Calculated properties

formula & symmetry & theory & remark & result \\
\hline
Ta$_{2}$O$_{5}$ & C2/m & optB88-vdW//rev-vdW-DF2 & not checked against measurements; has imaginary modes & harmonic free energy of formation at 200 °C (from solid Ta and O2 gas at 1 bar) -2.748 eV/atom; harmonic free energy of formation at 300 °C (from solid Ta and O2 gas at 1 bar) -2.684 eV/atom; harmonic free energy of formation at 400 °C (from solid Ta and O2 gas at 1 bar) -2.621 eV/atom \\
L10 PtZn & P4/mmm & rev-vdW-DF2 & not checked against measurements & harmonic free energy of formation at 200 °C -0.542 eV/atom; harmonic free energy of formation at 300 °C -0.538 eV/atom; harmonic free energy of formation at 400 °C -0.534 eV/atom \\
V$_{3}$P & P4$_{2}$/n & r²SCAN+rVV10//rev-vdW-DF2 & not checked against measurements & harmonic free energy of formation at 200 °C (from solid V and black phosphorus) -0.712 eV/atom; harmonic free energy of formation at 300 °C (from solid V and black phosphorus) -0.704 eV/atom; harmonic free energy of formation at 400 °C (from solid V and black phosphorus) -0.696 eV/atom \\
TiP & P6$_{3}$/mmc & r²SCAN+rVV10//rev-vdW-DF2 & not checked against measurements & harmonic free energy of formation at 200 °C (from solid Ti and black phosphorus) -1.314 eV/atom; harmonic free energy of formation at 300 °C (from solid Ti and black phosphorus) -1.308 eV/atom; harmonic free energy of formation at 400 °C (from solid Ti and black phosphorus) -1.302 eV/atom \\